α-cristobalite SiO2(101) with 4.9 single silanols per nm², C atom (in C7H12HfNS; bonded to 3 H and N; one of 2 alike) of the adsorbed product of the step O-Hf(C5H5)(NMe2)2* + H2S → O-Hf(C5H5)(NMe2)(SH)* + HNMe2 (earlier: HfCp(NMe2)3 binds at O-H and loses NMe2 as HNMe2), coverage 0.61 per nm² by r2SCAN ΔSCF on r2SCAN+rVV10 geometries (remark: its lab check passed, but had no case like this; the product may have lower forms) => E_B(C 1s) (adsorbate-free surface E_vac = 0, calibrated to one experimental line) 291.04 eV